Ni4ZnSb in C2/m / MACE-MPA-0 (machine-learned potential) / volume: 12.7 Å³/atom
VPt in P4/mmm, +4.5% biaxial strain in the (100) plane / OFR2 / density of states within about 0.2 eV of the Fermi level: 0.792 states/eV per atom / mean Fermi velocity: 4.173 10⁵ m/s / energy relative to the unstrained cell: 95.75 meV/atom / mean in-plane stress, positive in tension: 22.71 GPa